{"compound": "GeSiC2", "space_group": "P-6m2", "system": "-1% uniaxial strain along [11-20]", "method": "r2SCAN+D3(BJ)", "lowest zone-center optical phonon frequency (negative if imaginary) [1/cm]": 34.37}
{"compound": "Sr4Br3Cl5", "space_group": "Pm", "method": "DFT (r2SCAN)", "lowest zone-center optical phonon frequency (negative if imaginary) [1/cm]": 30.91, "average high-frequency dielectric constant": 2.759, "directionally averaged long-wavelength refractive index": 1.661}
{"compound": "Mg1 O4 Si1 Zn1", "space_group": "Imma", "method": "DFT (PBEsol)", "lowest zone-center optical phonon frequency (negative if imaginary) [1/cm]": 158.6, "average high-frequency dielectric constant": 3.565, "κl,avg (300 K) [W m-1 K-1]": 14.61, "average κL at 300 K (isotopically pure) [W m-1 K-1]": 14.96, "directionally averaged long-wavelength refractive index": 1.888}
{"compound": "Mn4 Sc1 Ti1", "space_group": "F-43m", "method": "DFT (PBEsol)", "lowest zone-center optical phonon frequency (negative if imaginary) [1/cm]": 171.6}